Calculated properties

## CrAu2O4 [I4_1/amd]
PBE results
density: 6.78 g/cm³
energy above competing phases: 16 meV/atom
cohesive energy: 4.19 eV/atom

## AgYS2 [I4_1md]
HSE06 results
calculated least direct gap: 3.10 eV
density: 4.90 g/cm³
energy above competing phases: 21 meV/atom

## IrSrBaH5 [Imm2]
r²SCAN results
calculated band gap: 0.68 eV

## LiFeF4 [P-421m]
r2SCAN+U results
volume: 10.8 Å³ per atom

## Zn2Au2Sr [I4/mmm]
r²SCAN results
calculated band gap: 0.00 eV

## Au3KS2 [R-3m]
r2SCAN+rVV10 results
calculated band gap: 1.51 eV

## 1T-zirconium diselenide
r²SCAN results
density: 5.13 g/cm³
energy above competing phases: -145 meV/atom
cohesive energy: 5.16 eV/atom
measured: density 5.47 g/cm³, cohesive energy 5.09 eV per atom (heats of formation)

## TaCuS2 [P6_3mc]
r²SCAN results
energy of formation: -0.91 eV per atom